{"formula": "sphalerite (ZnS)", "case": "point defect Mn_i", "xc": "DD-RSH-CAM", "remark": "a lower state may be missing; this method missed its lab check on levels", "luminescence band width at 300 K for capture of a hole by the defect with charge +1 [eV]": 0.59}
{"formula": "ordered Mg0.25Zn0.75Se", "sg": "P-43m", "case": "point defect W_Mg, ordered alloy", "xc": "DD-RSH-CAM", "FWHM at 300 K of the luminescence from electron capture by a centre of charge +2 [eV]": 0.36}